Simulation summary

* Ta(110) with a terrace F coverage of 0.8 nm⁻², etch step *TaF + *F → TaF2(g) (the Ta is an adatom, and takes F from the terrace), 1.23 nm² cell: r2SCAN+rVV10 Ta-F distance at the transition state (a bond that the reaction forms) 2.98 Å, Ta-F distance at the transition state (a bond that the reaction breaks, shortest of 3) 1.99 Å, Ta-F distance at the transition state (a bond that the reaction breaks, longest of 3) 3.51 Å, lower bound on the transition state's imaginary frequency 191 cm-1